Simulation summary

When the reaction HfCl4 → HfCl3* + Cl* on amorphous HfO2 with 6.7 OH per nm² (1.19 nm² cell, gas at 10 Pa) is calculated with transition-state theory on ωB97M-V//r2SCAN+rVV10 (remark: r2SCAN+rVV10 missed its lab check on sticking probabilities; one patch of a glass that a learned potential made), the log10 k$_{fwd}$ (k$_{fwd}$ in s⁻¹, adsorbed reactant) at 250 °C is 7.3.
When the reaction O-H* + HfCp(OMe)3 → O-Hf(OMe)3* + CpH (HfCp(OMe)3 = (cyclopentadienyl)trimethoxohafnium) on SiOCH, modeled as methylated amorphous SiO$_{2}$ with 2.8 Si-CH$_{3}$ and 1.4 OH per nm² (lateral cell area 1.45 nm², under 10 Pa of gas) is calculated with transition-state theory on ωB97M-V//r2SCAN+rVV10 (remark: r2SCAN+rVV10 missed its lab check on sticking probabilities; one patch of a glass that a learned potential made; the slab may have a lower form; with estimated vibrations), the log10 k$_{fwd}$ (k$_{fwd}$ in s⁻¹, adsorbed reactant) at 250 °C is 2.4.
We ran transition-state theory on HSE06-D3(BJ)//r2SCAN+rVV10 on the reaction SiMe(NMe2)3 → SiMe(NMe2)2* + NMe2* (SiMe(NMe2)3 = tris(dimethylamino)(methyl)silane) on amorphous Al2O3 with 7.2 OH per nm² (1.11 nm² cell, gas at 10 Pa) (remark: r2SCAN+rVV10 missed its lab check on sticking probabilities; a lower path may exist; one patch of a glass that a learned potential made; the slab has a lower form; with estimated vibrations) and found that its log10 k$_{fwd}$ (k$_{fwd}$ in s⁻¹, adsorbed reactant) at 250 °C is -3.9.
We ran transition-state theory on rev-vdW-DF2//r2SCAN+rVV10 on the reaction N-H* + Ru(tmm)(CO)3 → N-Ru(CO)3(tmm·H)* (Ru(tmm)(CO)3 = tricarbonyl(trimethylenemethane)ruthenium) at a full inhibitor layer of butyltrihydroxysilane (bound by Si(nBu)(OH)3 + NH2* → SiC4H11O3* + NH3; 3.4 per nm²), less one molecule per cell, on amorphous Si$_{3}$N$_{4}$ film surface with NH$_{2}$ and NH site densities of 4.3 and 4.3 nm⁻², respectively (lateral cell area 1.16 nm², under 10 Pa of gas) (remark: not checked against measurements; its edge-sharing tetrahedra may be unusually reactive; one patch of a glass that a learned potential made; the reference layer relaxed to a lower form; the slab has a lower form; with estimated vibrations) and found that its log10 k$_{fwd}$ (k$_{fwd}$ in s⁻¹, adsorbed reactant) at 250 °C is -6.9.
We ran transition-state theory on rev-vdW-DF2//r2SCAN+rVV10 on the reaction Hf(NMe2)4 → Hf(NMe2)3* + NMe2* (Hf(NMe2)4 = tetrakis(dimethylamido)hafnium) at a full inhibitor layer of 1-hexyne (bound by BuCCH → C6H9* + ½ H2; 5.4 per nm²), less one molecule per cell, on W (110), bare (lateral cell area 1.48 nm², under 10 Pa of gas) (remark: not checked against measurements; from a constrained structure, not a true saddle; with estimated vibrations) and found that its log10 k$_{fwd}$ (k$_{fwd}$ in s⁻¹, adsorbed reactant) at 250 °C is -36.8.
We ran transition-state theory on optB88-vdW//r2SCAN+rVV10 on the reaction MoOCl4 → MoOCl3* + Cl* at a full inhibitor layer of bis(dimethylamino)dimethylsilane (bound by SiMe2(NMe2)2 → SiC6H17N2* + ½ H2; 2.0 per nm²), less one molecule per cell, on Mo (110), bare (lateral cell area 1.54 nm², under 10 Pa of gas) (remark: not checked against measurements; with estimated vibrations) and found that its log10 k$_{fwd}$ (k$_{fwd}$ in s⁻¹, adsorbed reactant) at 400 °C is 12.4.
When the reaction Mo(cht)(CO)3 → Mo(cht)(CO)2* + CO* (Mo(cht)(CO)3 = tricarbonyl(cycloheptatriene)molybdenum) on Ru (0001), bare (lateral cell area 1.01 nm², under 10 Pa of gas) is calculated with transition-state theory on rev-vdW-DF2//r2SCAN+rVV10 (remark: this method missed its lab check on sticking probabilities; a higher saddle may lie on the way; a lower path may exist; the adsorbed molecule has a nearly broken bond), the log10 k$_{fwd}$ (k$_{fwd}$ in s⁻¹, adsorbed reactant) at 250 °C is 6.6.
We ran transition-state theory on rev-vdW-DF2//r2SCAN+rVV10 on the reaction MoCl5 → MoCl4* + Cl* at a full inhibitor layer of aniline (bound by aniline + OH* → C6H6N* + H2O; 2.3 per nm²), less one molecule per cell, on hydroxylated monoclinic ZrO$_{2}$(-111) facet bearing 4.5 bridging OH groups per square nanometer (lateral cell area 1.33 nm², under 10 Pa of gas) (remark: not checked against measurements; with estimated vibrations) and found that its log10 k$_{fwd}$ (k$_{fwd}$ in s⁻¹, adsorbed reactant) at 400 °C is 9.7.
We ran transition-state theory on HSE06-D3(BJ)//r2SCAN+rVV10 on the reaction Ru(CO)3(tmm·H)* + H2 → Ru(CO)2(tmm·H)(H2)* + CO on amorphous TiO$_{2}$ surface with 4.1 OH groups per nm² after Ru(tmm)(CO)$_{3}$ reacts with O-H* to form O-Ru(CO)$_{3}$(tmm·H)* (lateral cell area 1.46 nm², under 10 Pa of gas) (remark: not checked against measurements; a lower path may exist; one patch of a glass that a learned potential made; with estimated vibrations) and found that its log10 k$_{fwd}$ (k$_{fwd}$ in s⁻¹, adsorbed reactant) at 250 °C is -1.6.